Calculated properties

[G₀W₀@HSE06] CaLaMgTaO6 [Pc], start: HSE06: minimum direct G0W0 band gap (HSE06 starting point) = 6.99 eV, G0W0 offset of the lowest direct gap above the band gap (HSE06 starting point) = 0.04 eV
[r²SCAN] WIn2SrTe6 [P-3m1, no. 164]: heat of formation = -0.42 eV/atom
[diffusion Monte Carlo on cohesion (with LDA's fixed nodes)] Al2BaSb2O7 [R32, no. 155]: atomisation energy per atom calculated with diffusion QMC = 5.41 eV/atom
[r2SCAN+U] NaGaCr2O4 [R3m]: heat of formation = -2.06 eV/atom
[PBEsol] NiFe2 [I4/mmm, no. 139]: shear modulus μ = 72 GPa, Young's modulus = 193 GPa
[r2SCAN+U] OsCrSr2O6 [C2/m, no. 12]: density = 6.94 g/cc, energy relative to competing phases = 21 meV atom⁻¹
[r²SCAN] RaAt2 [Fm-3m, no. 225]: V/N = 55.3 Å^3/atom
[HSE06] GeRuO4 [I41md, no. 109]: calculated bandgap = 1.95 eV